{"formula": "V_O–2H complex near the Al₂SiO₅/GaN(0001) interface", "case": "0.8 Å into the amorphous Al2SiO5 from interface 1, the Ga face, (0001), of GaN against Al2SiO5", "xc": "r2SCAN", "remark": "one site in one model; a lower structure may be missing; not checked against measurements", "binding energy (positive if bound) relative to 2 separate atoms of interstitial H 2.8 Å into the amorphous Al2SiO5 (Fermi level at mid-gap of GaN) [eV]": -1.24}